{"compound": "NbVW", "space_group": "P-3m1, No. 164", "method": "GGA-PBEsol", "incompressibility [GPa]": 229}
{"compound": "F6NiSn2", "space_group": "P-3, No. 147", "method": "BEEF-vdW", "incompressibility [GPa]": 22}
{"compound": "Cs3KRb2Au3F3", "space_group": "Cm", "method": "PET-MAD-S 1.6 (machine-learned potential)", "incompressibility [GPa]": 17}
{"compound": "In2NiPd", "space_group": "P4/mmm, No. 123", "method": "PET-OMat-S (machine-learned potential)", "incompressibility [GPa]": 109}